| Compound | Symmetry | Case | Functional | Energy of substitution [eV] |
|---|---|---|---|---|
| Bi2Pt3Se2 | I2_13 | Pb-on-Pt substitution, sublattice concentration 1/12 | PBEsol | 1.4 |